Simulation summary

At the DFT (r2SCAN) level, LuFe2CrO6 (space group #146) shows an E_f of -2.37 eV atom⁻¹.
At the DD-r2SCANH with spin-orbit coupling level, BaBiS2F (space group #39) shows a calculated band-gap energy of 1.57 eV.
At the DFT (r2SCAN) level, NaRuO3 (space group #167) shows an atomic volume of 10.8 Å^3/atom.
At the DFT (r2SCAN) level, Nb2O3 (space group #60) (ISPIN = 1) shows a crystallographic density Dx of 7.04 g/cm^3, an atomization energy per atom of 6.84 eV atom⁻¹ and an electronic density of states at the Fermi level N(EF) of 0.203 per eV per atom.
According to r2SCANh, MgSc2ZrO6 (space group #146) has a net spin moment of 0.00 μ_B/atom.
According to r2SCAN+rVV10, LaYCu2Te5 (space group P2/m) (no spin) has a crystallographic density Dx of 6.94 g/cm^3, an atomization energy per atom of 4.17 eV atom⁻¹ and an electronic density of states at the Fermi level N(EF) of 0.361 per eV per atom.
According to hybrid DFT (HSE06), GaBS3 (space group #167) has a calculated band-gap energy of 0.79 eV.
At the r2SCAN+U+rVV10 level, Rb4MnCl6 (space group #167) shows an E_f of -2.10 eV atom⁻¹.
At the r2SCAN+rVV10 level, Ag2MnSe3S (space group #31) shows an E_f of -0.30 eV atom⁻¹.
According to harmonic phonons in HSE06 (as a correction to r2SCAN's), Cs3SmSb2 (space group #72) has a lowest HSE06 optical phonon frequency at Γ (negative if imaginary) of 24 cm^-1, a highest zone-centre mode wavenumber from HSE06 neglecting LO/TO splitting of 153 cm^-1, a lowest phonon frequency at cell-doubling wavevectors (HSE06, negative if imaginary) of 11 cm^-1, a HSE06 most negative phonon frequency (0 if no imaginary modes) of 0 cm^-1, a maximum phonon frequency (HSE06) of 156 cm^-1 and an average vibrational frequency calculated with the HSE06 hybrid functional of 66 cm^-1.
According to r2SCAN+U, Sr3CoTaO7 (space group #107) has a spin-spiral energy gain over the lowest collinear state of 0.0 meV per magnetic atom, a canting angle from collinear alignment of the spin spiral's closest spins that rotate relative to each other of 0.00 ° and a spin rotation per unit length along the spiral propagation direction of 0 ° per nm.
At the r2SCAN+rVV10 level, CdZnSn2Sb4 (space group #156) shows a crystallographic density Dx of 6.91 g/cm^3, a signed distance to the hull of all other phases (positive above) of 125 meV/atom, an atomization energy per atom of 2.58 eV atom⁻¹ and an electronic density of states at the Fermi level N(EF) of 0.48 per eV per atom.